We ran DFT (PBEsol) on CaNi3In2 [P6/mmm] (remark: without LO-TO splitting) and found that its ω_max(Γ) is 268 cm-1.